- shorted Hf0.5Zr0.5O2 FeCAP (Pca21 phase, (001) orientation) with RuAl(110) on both sides, 8-cation-plane ordered film, CsCl-type RuAl strained to the film lattice, abrupt single-domain model, cubic fluorite as the zero of polarization, 1/2 O added for every outermost cation at the top interface, P directed away from it: LDA on r2SCAN+rVV10 geometries (remark: the same calculation in HSE06 missed its lab check) Φn (P pointing away from the interface) 1.34 eV, φBn at the interface where P points from the film into the electrode 1.39 eV, hole Schottky barrier height with polarization pointing away from the interface 2.65 eV, depth of the valence-band maximum below the electrode Fermi level (P toward the interface) 2.61 eV
- C interstitial near the Al2O3/4H-SiC(0001) interface, 4.4 Å deep in a-Al2O3 on C-face 4H-SiC (000-1), interface 2, bonded to 1 Al and 2 O in charge state +2, to 3 Al and 1 O in charge state -2: DFT-r2SCAN (remark: one site in one model; includes a wider rearrangement of the stack; not converged with the cell's size; the same calculation in HSE06 missed its lab check) effective correlation energy U_eff at charge state +1 -0.70 eV, effective correlation energy U_eff at charge state 0 0.61 eV